Calculated properties

Within PBEsol+SOC, SrMg4Zn [Pmma] is found to have an average DOS within approximately ±0.4 eV of the Fermi level of 0.503 states/eV per atom.

Within DFT (PBEsol), RuW2Se4 [P-1] is found to have a bulk modulus K of 53 GPa.